Computed values

[PBEsol+D3(BJ)-ATM] monoclinic ordered MgSe0.75Te0.25 [Cm], uniaxial strain ε = -1% along [010]: computed band gap Eg = 1.9 eV
[DD-RSH-CAM] rhombohedral SrLa2SnO6 [R-3], uniaxial strain ε = -3% along [11-20]: computed band gap Eg = 6.7 eV
[PBEsol+DMFT] cubic MnIrTe [F-43m]: computed band gap Eg = 0.0 eV
[r²SCAN+rVV10] rhombohedral ordered In0.75Ga0.25As0.25Sb0.75 [R3m]: computed band gap Eg = 0.0 eV